First-principles data

Crystal	Space group	Case	Functional	Near-Fermi-level density of states (DOS, window half-width ≈ 0.4 eV) [states/eV per atom]
GaTi2	I4/mmm, #139	neutral antisite Ti on the Ga sublattice (Ti_{Ga}), 27-atom cell	PBEsol	1.035